PF₃(ads) on O-precovered Ru(0001) with an O areal density of 7.5 × 10^14 cm⁻², 1.59 nm² surface supercell | rev-vdW-DF2 | nearest surface Ru distance from adsorbate P: 2.26 Å | F–P bond distance in the adsorbate: 1.57 Å